Computed values

Calculations on Al(C2H5)Cp adsorbed on Al-terminated θ-CuAl2(001) with rev-vdW-DF2 (remark: a bond is so stretched that an adsorbate may be little more than its pieces) yield a minimum Al(ads)-Al(surf) bond distance of 2.60 Å, a nearest surface Al distance from adsorbate C of 2.02 Å, an intramolecular Al–C bond length of the adsorbed species of 2.00 Å and a r_max(C–C), adsorbate-internal bonds of 1.56 Å.

Calculations on a free-standing (110) slab, 2.99 nm thick, of Co-Al compound CoAl (space group Pm-3m, No. 221) (15-atomic-layer-thick film) with GGA-PBEsol (remark: this method missed its lab check on elements' work functions) yield a work function of 4.95 eV.